DFT results

HSE06-D3(BJ)//r²SCAN+rVV10 with a ωB97M-V cluster correction run on α-cristobalite SiO2(101) with 4.9 single silanols per nm², etch step (*O)3SiCl + HF(g) → (*O)3SiF + HCl(g) (HF replacing Cl), 1.63 nm² cell (remark: not checked against measurements) finished: binding energy of the reactant to the surface (negative if bound) = -0.68 eV, energy of the separated products relative to the separated reactants = -0.49 eV, reaction energy from separated reactants to adsorbed products = -0.81 eV, desorption energy of the gas-phase product = 0.32 eV
r2SCAN run on amorphous InGaZnO_x (In/Ga/Zn molar ratio 1/2/1), O atom (bonded to 3 In and 1 Zn; 2.78 Å from the defect) at interstitial H (charge -1; as a hydroxyl; nearest metals In at 2.5 Å, In at 2.6 Å, In at 2.6 Å, Ga at 2.9 Å and In at 3.0 Å) (remark: such values missed their lab check; a learned potential made the glass; it may ionize in a larger cell; metals trap two of the electrons, and in HSE06 such forms are almost never as stable as charge +1; includes a lasting rearrangement of the glass) finished: NQCC C_Q for ¹⁷O = 2.23 MHz, quadrupole asymmetry parameter η = 0.88